{"formula": "a-SiO2 with an OH site density of 4.1 sites/nm²", "case": "reaction O-[C3H9Si]* + Hf(NEtMe)4 → O-Hf(NEtMe)3* + [C3H9Si]NEtMe (Hf(NEtMe)4 = tetrakis(ethylmethylamido)hafnium) at a full inhibitor layer of (dimethylamino)trimethylsilane (bound by SiMe3(NMe2) + H* → SiC3H9* + C2H7N; 2.8 per nm²), less one molecule per cell,, lateral cell area: 1.45 nm²", "xc": "r2SCAN+rVV10", "remark": "not checked against measurements; one patch of a glass that a learned potential made; the slab has a lower form", "saddle-point energy relative to the isolated reactants [eV]": 1.38, "activation barrier relative to the adsorbed state [eV]": 2.20, "reaction energy before product desorption, relative to the separated reactants [eV]": -0.17}
{"formula": "amorphous Si3N4 with 4.3 NH2 and 4.3 NH per 100 Å² of surface", "case": "reaction [C2H4S2]H* + MoCl5 → [C2H4S2]MoCl4* + HCl at a full inhibitor layer of 1,2-ethanedithiol (bound by ethanedithiol + NH2* → C2H5S2* + NH3; 3.4 per nm²), less one molecule per cell,, lateral cell area: 1.16 nm²", "xc": "rev-vdW-DF2//r2SCAN+rVV10", "remark": "not checked against measurements; its edge-sharing tetrahedra may be unusually reactive; one patch of a glass that a learned potential made; the reference layer relaxed to a lower form; the slab has a lower form", "saddle-point energy relative to the isolated reactants [eV]": -0.53, "activation barrier relative to the adsorbed state [eV]": 0.67, "reaction energy before product desorption, relative to the separated reactants [eV]": -0.99, "ΔE_r for non-interacting reactants going to non-interacting products [eV]": -0.77}
{"formula": "bare ruthenium(0001)", "case": "reaction RuO4 → RuO3* + O* at a full inhibitor layer of butylamine (bound by BuNH2 → C4H10N* + ½ H2; 2.5 per nm²), lateral cell area: 1.57 nm²", "xc": "optB88-vdW//r2SCAN+rVV10", "remark": "not checked against measurements; from a constrained structure, not a true saddle; its electronic state is in doubt", "saddle-point energy relative to the isolated reactants [eV]": -4.12, "activation barrier relative to the adsorbed state [eV]": 0.47, "change in transition-state energy on inhibition, inhibited minus uninhibited, most favourable site on each surface [eV]": 0.44}